DFT results

Task: estimate the DFT-HSE06 result for C replacing Al in alpha-aluminum fluoride.
Answer: distance from the C atom to its nearest neighbour, F (charge -4) 1.57 Å and displacement of the C atom from the lattice site (charge -4) 1.84 Å